Calculated properties

B3LYP-D4/C-PCM gives the intermediate in the aqueous cleavage of the Si-C bond of SiF3-C6H5 (a cluster model of a low-k film, as made or after a plasma) by water (3 further explicit waters, in pure water, associative path; at this point: adduct) an internuclear distance of the scissile Si–C bond to the leaving group of 1.855 angstrom, a Si–O bond distance (new bond) of 1.915 angstrom and an angle between the newly formed bond and the leaving-group bond of 93 deg.

HISS gives Al substituting for Ga near the pseudomorphic Al0.25Ga0.75N/GaN(0001) interface (6.2 Å into the GaN from interface 1, the Ga face, (0001), of GaN against Al0.25Ga0.75N, at a site bonded to 4 N) (remark: one site in one model; shallow levels aren't counted) a charge state with the lowest formation energy at every Fermi level in the GaN gap of 0.00 e.

optB88-vdW on rev-vdW-DF2 geometries predicts that an ordered monolayer of the phosphonic acid C8H19O3P (R-PO(OH)2 → RPO3H* + ½ H2, R = octyl) on bare Pt(111) (5 molecules per nm², 1 per cell) (remark: not checked against measurements; includes a rearrangement of the surface) has an average reaction energy per adsorbate (uncoated surface and gas as reference, negative = favourable) of -1.81 eV.

r2SCAN predicts that an O atom (bonded to 3 In; 3.62 Å from the defect) at an O vacancy (charge +2; the missing O was bonded to 2 In and 1 Zn; nearest metals Zn at 1.5 Å, In at 2.1 Å, Zn at 2.7 Å, In at 2.9 Å and Zn at 3.1 Å) in amorphous InZnO_x (In/Zn = 2/1) (remark: such values missed their lab check; a learned potential made the glass) has a nuclear quadrupole coupling constant C_Q of ¹⁷O of 5.52 MHz and a η (EFG) of 0.75.

LDA gives HfO2 in the polar orthorhombic (Pca2₁) phase with anion-site C (3.12%) and compensating vacancies on 3.12% of the O sites (stress-free, Hf32C2O60 cell, single domain, axis 1 the long one and 3 along the polarization as counted from fluorite) (remark: not checked against measurements) a piezoelectric modulus d33 of -2.7 pm/V, a piezoelectric modulus d31 of -1.0 pm/V, a piezoelectric modulus d32 of -1.5 pm/V, a piezoelectric modulus d15 of 0.5 pm/V, a piezoelectric modulus d24 of 8.5 pm/V and an effective d33,f of a film clamped by its substrate, along c of -3.62 pm/V.

HSE06 gives a V_O–F pair near the SiO2/Al0.25Ga0.75N heterointerface on the polar faces (1.0 Å into the amorphous SiO2 from interface 1, the metal face, (0001), of Al0.25Ga0.75N against SiO2) (remark: one site in one model; this method missed its lab check) a one third of the trace of the 69Ga hyperfine tensor A, atom with the most spin, charge state 0 of 3442.7 MHz.

B3LYP-D4/C-PCM predicts that the aqueous cleavage of the Si-H bond of Si(OH)3-H by HF with H3O⁺ (3 further explicit waters, etchant at 1 mol/L, its parts already together, associative path) (remark: this method missed its lab check) has a Gibbs free energy rise ΔG (25 °C, between the two barrier-defining points of ωB97M-V) of 83.7 kJ/mol.

r2SCAN predicts that zirconium dioxide (ZrO2) in P42/nmc, No. 137 (tetragonal structure, in tension along [110], other stresses relaxed) (remark: past the first instability in r2SCAN) has an ε_trans along [001] at ε_axial = +5% of -0.4 %, an ε_trans along [001] at ε_axial = +7.5% of -0.2 %, an ε_trans along [001] at ε_axial = +10% of 0.0 %, an ε_trans along [001] at ε_axial = +12.5% of 0.4 %, an ε_trans along [001] at ε_axial = +15% of 0.9 % and an ε_trans along [001] at ε_axial = +17.5% of 1.5 %.

r2SCAN+rVV10//rev-vdW-DF2 predicts that bond cleavage in HCHO* to yield CH2* and O* on Mo(110) with an acetylacetonate adlayer of 2.3 ligands nm⁻² (1.75 nm² cell, acac: acetylacetonate) (remark: not checked against measurements; the layer rearranges into a lower form than its reference; the layer has a lower arrangement that the search missed) has a ΔE_rxn (species adsorbed separately) of -1.79 eV.

r2SCAN on r2SCAN+rVV10 geometries predicts that a Cl atom (in Cl5W; bonded to W, and to Al of the surface; Cl-W 2.87 Å, Cl-surface Al 2.23 Å) of reacted WCl6 (split into Cl5OW (with O from the slab, on Al) and Cl (on Al)) on Al2O3(0001) (α phase, clean surface) (coverage 0.73 per nm²) (remark: other products may be lower) has a ground-state Bader charge of Cl of -0.78 e, a final-state Bader charge of Cl, including the core-hole charge of -0.01 e and a core-hole-induced increase in the adsorbate's Bader electron count (overestimates CT) of 0.20.

r2SCAN gives the Li–C complex (Li(i)–C(O)) in α-quartz silicon dioxide (net spin 1 μB at charge +2 and 2 μB at charge +1, in a metastable form at charge +1) (remark: one charge is never the lowest (negative U); the pair isn't bound at some charges; this method missed its lab check) an ε(+2/+1) − Ev of 2.87 eV and an Ec − ε(+2/+1) of 3.74 eV.

r2SCAN gives a regular Si-Si bond with added Cl near the interface of nitrided SiO2 on Si(001) (1.2 Å into the Si from interface 1) (remark: one site in one model; the same calculation in HSE06 missed its lab check) an ε(+1/-1) − E_VBM, Si of 0.23 eV.

DD-PBE0 on HSE06 geometries gives Al on Si's site next to a vacancy of C in 3C-SiC in F-43m (3C polytype, charge 0, spin 1/2, about Cs symmetry, nucleus: Si with 4 C at 1.87 to 1.89 Å, 3.02 Å from the atom with the most spin, mean of 2 alike) (remark: the isotropic part lacks core polarization) an A_iso(²⁹Si) of -22.4 MHz and an A_dip(²⁹Si) (A∥ = A_iso + 2A_dip) of -2.06 MHz.

r2SCAN+rVV10 gives Ru_3/Si(100)-(2×1) with each dimer capped by one OH and one H, all OH groups lying along one side of the row (lowest form found, including any reaction with the surface) (remark: may include a change of the surface itself; an atom lies within the surface; the lowest form lies wholly beneath the top layer; it reacts with the surface, and a lower structure may well be missing) an E_adh (vs. isolated cluster at its as-adsorbed geometry, positive if bound) of 15.47 eV.

r2SCAN predicts that a Pt-on-Zr substitution (Pt(Zr)) in ordered Hf0.5Zr0.5O2 in Cmmm, No. 65 has a Pt–O nearest-neighbour bond length for charge +2 of 1.96 angstrom, a distance of the Pt atom from the lattice site, charge +2 of 0.00 angstrom, a Pt–O nearest-neighbour bond length for charge -4 of 1.98 angstrom and a distance of the Pt atom from the lattice site, charge -4 of 1.31 angstrom.

rev-vdW-DF2 predicts that atomic H on CO-precovered Ru(10-15) (5.9 CO/nm²) (1.69 nm² cell) (remark: this method missed its lab check on clean surfaces; the clean surface's cell may differ in width) has a shift in adsorption energy vs. the clean surface (positive if weaker) of 0.03 eV.

r2SCAN+rVV10 predicts that a (110) superlattice of perovskite CaTiO3 and CaZrO3 (1 and 1 cation planes in turn, stress-free, space group P21/c) (remark: not checked against measurements) has a maximum deviation of oxygen from its ideal crystallographic position of 0.62 angstrom.

r2SCAN ΔSCF on r2SCAN+rVV10 geometries gives a C atom (bonded to 3 H and N; one of 8 alike) of intact adsorbed Ti(NMe2)4 on clean W(110) (coverage 0.88 per nm²) (remark: its lab check passed, but had no case like this; at best metastable, as a reacted form is lower; the hole is probably overscreened in this small cell; a charge-transfer final state, so the main line may lie higher) a C 1s BE (vs. EF, one-point calibration to experiment) of 286.17 eV.

HSE06 predicts that the W interstitial (W(i)) in monoclinic hafnia in P21/c, No. 14 (net spin 1 μB at charge -3 and 0 μB at charge -4) (remark: one charge is never the lowest (negative U); such values missed their lab check) has a Franck–Condon shift dFC in charge state -3, from the geometry of charge state -4 of 0.85 eV, a S (q = -3, from the q = -4 geometry) of 39, a ħΩ (charge -3, -3/-4 configuration coordinate) of 16 meV, a Franck–Condon shift dFC in charge state -4, from the geometry of charge state -3 of 1.11 eV, a S (q = -4, from the q = -3 geometry) of 54 and a ħΩ (charge -4, -3/-4 configuration coordinate) of 16 meV.

PBEsol on r2SCAN geometries gives Hf on W's site in amorphous W64B20N16 (mean over sites) (remark: not checked against measurements; a learned potential made the glass) a substitution energy relative to bulk Hf and bulk W of -0.51 eV.

r2SCAN predicts that the Si–N complex (Si(Hf)–N(O)) in hafnon (hafnium orthosilicate) (charge -1, atom: Si with 1 N at 1.71 Å, 4 O at 1.74 to 2.06 Å and 1 Si at 2.61 Å, part of the defect) has a ground-state Bader charge of Si of 3.14 e and a change in Si Bader charge relative to the perfect crystal of -0.05 e.

HSE06 predicts that a P-on-O substitution (P(O)) in ordered Mg0.5Zn0.5O in Pmc21, No. 26 (an ordered alloy, on the 2a site with 2 Mg + 2 Zn neighbours at a mean 1.98 Å, with the pure elements as reservoirs) (remark: not checked against measurements) has a ΔEf(q = -1) with the Fermi energy at the VBM of 9.06 eV.

RPBE//r2SCAN+rVV10 predicts that the reaction GeH3SiH3(g) + H* → GeH3* + SiH4(g) (exchange with a surface group; the molecule's Ge atom gives one of its own H atoms to the leaving group, and takes the surface's) at a surface Ge atom on hydrogen-terminated Ge(110) surface (1.36 nm² cell) (remark: not checked against measurements) has an activation energy from the adsorbed state of 1.41 eV, an apparent barrier referenced to separated reactants of 1.58 eV, an Eb,rev referenced to the adsorbed products of 1.57 eV and an energetic span of the reaction path, desorption included (largest rise from any state to a later one) of 1.58 eV.

r2SCAN+rVV10//rev-vdW-DF2 gives the reaction chd* → cyclo[CH2CHCHCHCHCH]* + H* on Ir(111) precovered with 3.1 acac per nm² (1.61 nm² cell, acac: acetylacetonate, chd: 1,3-cyclohexadiene) (remark: the same calculation in rev-vdW-DF2 missed its lab check on clean surfaces' barriers; the layer has a lower arrangement that the search missed; the layer rearranges into a higher form than its reference, and a lower one may exist; the search may have missed a lower arrangement of the layer) an Ea from the adsorbed reactant of 0.52 eV and an ETS − E(gas-phase reactant) of 0.04 eV.

r2SCAN+rVV10 predicts that SnSSe on ZrSe2 with the S plane at the interface (S-Sn-Se upward), sliding from AbC AbC to AbC BcA stacking (sites lettered from the bottom, anions in capitals, strained to a common lattice) (remark: not checked against measurements) has an a of 3.763 angstrom, a biaxial strain in the ZrSe2 layer of -0.76 %, an equibiaxial strain of the SnSSe layer, stacked S-Sn-Se from the bottom of 0.70 %, a magnitude of ΔV across a lone SnSSe layer on this lattice of 0.301 V, a change in the electrostatic potential jump, upper minus lower vacuum of -21.5 mV and a switchable P_2D (half the absolute change in vertical dipole per area) of 0.095 pC/m.

r2SCAN molecular dynamics gives the recoil ejection of Al from the surface of initially bare Al(111), then modified (added O: 1.2 per nm²) (kick along the outward normal to the Al atom, which has 9 Al-Al and 1 Al-O bonds to the surface and lies 0.76 Å below the highest atom, 0.83 nm² cell at 0 K, one trajectory after a recoil of 5.224 eV) a potential energy gained by the system at time 75.3 fs of 3.75 eV, a potential energy gained by the system at time 93.3 fs of 4.20 eV, a potential energy gained by the system at time 120.3 fs of 4.42 eV and a potential energy gained by the system at time 150.3 fs of 4.62 eV.

G0W0@ωB97X-D3(BJ)//ωB97X-D3(BJ) predicts that gaseous pyridazine has a BE of occupied level 7 (levels counted from the highest, degeneracies grouped) of 15.0 eV, a BE of occupied level 8 (levels counted from the highest, degeneracies grouped) of 16.6 eV, a BE of occupied level 9 (levels counted from the highest, degeneracies grouped) of 17.2 eV and a BE of occupied level 10 (levels counted from the highest, degeneracies grouped) of 18.1 eV.

TASK on r2SCAN geometries gives BP (F-43m) with Cd on 3.12% of the B sites (1.3×10²¹ cm⁻³) (periodic array of neutral dopants, at the undoped r2SCAN lattice, no spin-orbit coupling) (remark: not checked against measurements; its carriers are neither clearly free nor bound; the valence band edge is ill-defined) a shift caused by doping in the lowest of the levels split from the top of the valence band of -0.831 eV, a spectral weight of the lowest VBM-derived level of 32 %, a change in energy with doping of the next-to-lowest level arising from valence band edge splitting of 0.480 eV and a spectral weight of the second-lowest VBM-derived level of 63 %.

HSE06-D3(BJ)//r2SCAN+rVV10 predicts that the reaction LaCl3(py)2* + 3 H* (on O) → La vacancy holding 3 H + LaCl3(py)2(g) (py = pyridine) at a top La atom (originally bonded to 6 O) on bare hexagonal La2O3(0001) (1.20 nm² cell) (remark: not checked against measurements; a state may be metastable) has a ΔE_des of the etch product of 4.08 eV.

r2SCAN gives an O atom (bonded to 3 Ga; 2.94 Å from the defect) at an O vacancy holding two H (charge +2; as one H on metal and a hydroxyl; the missing O was bonded to 3 Ga; nearest metals Ga at 1.8 Å, Ga at 1.9 Å, Ga at 2.3 Å, Ga at 3.0 Å and Ga at 3.7 Å) in amorphous Ga2O3 (remark: such values missed their lab check; a learned potential made the glass) a nuclear quadrupole coupling constant C_Q of ¹⁷O of 6.16 MHz and a η (EFG) of 0.51.

rev-vdW-DF2 gives an ordered monolayer of the carboxylic acid C8H8O2 (R-COOH → RCOO* + ½ H2, R = benzyl) on bare Ta(110) (3.72 molecules per nm², 2 per cell) (remark: this kind of calculation missed its lab check; a carboxylate has bent over, and binds through its carbon too) a monolayer height, measured from the uncoated surface's highest atom to the molecules' highest atom with H omitted of 6.5 angstrom.

rev-vdW-DF2 gives the elementary step Hf(NH)I2* + H* → Hf(NH)I* + HI* on Hf/N-terminated HfN(100) (remark: the saddle is mainly another motion than the bond's breaking; a reactant or product has no intact minimum) a Hf-I separation at the saddle point for the dissociating bond of 5.29 angstrom, an I-H bond length in the transition state (forming bond) of 1.68 angstrom, an imaginary frequency of the transition state (magnitude, rigid slab) of 170 cm-1, a Q_ads^TS (Bader, net) of -0.58 e and a change in forward activation energy on including zero-point energy of -0.05 eV.